Simulation summary

Mg2La2Pd (I4/mmm) / WC / electronic DOS in a window of about ±0.2 eV centered on the Fermi energy 0.929 states/eV per atom
ordered In0.5Ga0.5Se (P21/m) / r²SCAN / me* 0.37 m_e